With r2SCAN+rVV10, we obtain for one Ni atom on a substrate-free 1T-HfSe2 single layer with an isolated Se vacancy in the upper atomic plane of Se (activated state for permeation through the membrane) (remark: the spin state depends on the k-mesh) a Hirshfeld spin moment of Ni of 0.74 μ_B and a spin moment of the whole cell (N↑ − N↓) of 0 μ_B.